Calculated properties

With GGA-PBEsol, we obtain for one Re atom adsorbed on the Ta-terminated side of a clean θ-TaN(0001) slab (no reaction with the surface) (remark: the same calculation in r2SCAN+rVV10 missed its lab check) a binding energy against the free atom (positive if bound) of 7.62 eV.
Calculations on an isolated Co adatom on Mo(110) with a 0.5 ML (2×1) overlayer of O occupying threefold hollow sites (reacted surface configurations included) with RPBE (remark: the same calculation in r2SCAN+rVV10 missed its lab check; it reacts with the surface, and a lower structure may well be missing) yield a binding energy against the free atom (positive if bound) of 2.84 eV.
With r²SCAN+rVV10, we obtain for a single Ta adatom on β-Si3N4(10-10) with 4.5 NH2 and 4.5 NH per nm² (no reaction with the surface) (remark: this method missed its lab check) a binding energy against the free atom (positive if bound) of 1.91 eV.
With r²SCAN+rVV10, we obtain for the Mn monomer on monolayer MoSe2 (no reaction with the surface) (remark: this method missed its lab check) a binding energy against the free atom (positive if bound) of 0.88 eV.
Calculations on a single Nb adatom on bare ZrN(100) (unreacted with the surface) with GGA-PBEsol (remark: the same calculation in r2SCAN+rVV10 missed its lab check; the program warned about an electronic state) yield a binding energy against the free atom (positive if bound) of 4.56 eV.
Calculations on a single Mn atom adsorbed on bare Si(100) in the p(2×2) asymmetric-dimer reconstruction (no reaction with the surface) with r²SCAN+rVV10 (remark: this method missed its lab check; the intact adatom is only metastable) yield a binding energy against the free atom (positive if bound) of 3.01 eV.
Calculations on a single Mg atom adsorbed on clean InP(110) (no reaction with the surface) with rev-vdW-DF2 (remark: the same calculation in r2SCAN+rVV10 missed its lab check; the intact adatom is only metastable) yield a binding energy against the free atom (positive if bound) of 1.49 eV.
Calculations on a single Sb atom adsorbed on monolayer 1T-PtSe2 (no reaction with the surface) with HSE06+D3(BJ)//r²SCAN+rVV10 (remark: the same calculation in r2SCAN+rVV10 missed its lab check; the intact adatom is only metastable) yield a binding energy against the free atom (positive if bound) of 0.78 eV.
Calculations on a single Zn atom adsorbed on bare Ge(100) in the p(2×2) asymmetric-dimer reconstruction (no reaction with the surface) with HSE06+D3(BJ)//r²SCAN+rVV10 (remark: the same calculation in r2SCAN+rVV10 missed its lab check) yield a binding energy against the free atom (positive if bound) of 1.09 eV.
With RPBE, we obtain for an individual Ti atom on the (111) surface of Rh (no reaction with the surface) (remark: the same calculation in r2SCAN+rVV10 missed its lab check) a binding energy against the free atom (positive if bound) of 5.91 eV.
With r²SCAN+rVV10, we obtain for a single Al adatom on hydroxylated monoclinic HfO2(-111), with 2.3 terminal OH and 2.3 bridging OH per nm² (no reaction with the surface) (remark: this method missed its lab check) a binding energy against the free atom (positive if bound) of 2.44 eV.
With r²SCAN+rVV10, we obtain for the Bi monomer on monolayer WS2 (no reaction with the surface) (remark: this method missed its lab check) a binding energy against the free atom (positive if bound) of 0.28 eV.
Calculations on an adsorbed Sb monomer on TiN(111) with a full NH overlayer that continues the N sublattice (no reaction with the surface) with r²SCAN+rVV10 (remark: this method missed its lab check; the intact adatom is only metastable; an idealized termination) yield a binding energy against the free atom (positive if bound) of 0.55 eV.
Calculations on a single Re adatom on 4H-SiC(0001), with one H on each top Si atom (including any reaction with the surface) with rev-vdW-DF2 (remark: the same calculation in r2SCAN+rVV10 missed its lab check; it reacts with the surface, and a lower structure may well be missing) yield a binding energy against the free atom (positive if bound) of 3.28 eV.
Calculations on a single Zn adatom on bare C54-TiSi2(001) (reacted surface configurations included) with r²SCAN+rVV10 (remark: this method missed its lab check; may include a change of the surface itself; it reacts with the surface, and a lower structure may well be missing; the thin slab distorts; the surface is metastable, as it has a lower form) yield a binding energy against the free atom (positive if bound) of 1.83 eV.
With GGA-PBEsol, we obtain for a single Zn atom adsorbed on graphene (no reaction with the surface) (remark: the same calculation in r2SCAN+rVV10 missed its lab check) a binding energy against the free atom (positive if bound) of 0.05 eV.
With GGA-PBEsol, we obtain for a single Co adatom on bare Si0.5Ge0.5(100), with buckled dimers (p(2×2)) (reacted surface configurations included) (remark: the same calculation in r2SCAN+rVV10 missed its lab check; an atom lies within the surface; it reacts with the surface, and a lower structure may well be missing) a binding energy against the free atom (positive if bound) of 5.43 eV.
With HSE06+D3(BJ)//r²SCAN+rVV10, we obtain for a single Mn atom adsorbed on clean GaAs(110) (no reaction with the surface) (remark: the same calculation in r2SCAN+rVV10 missed its lab check) a binding energy against the free atom (positive if bound) of 2.09 eV.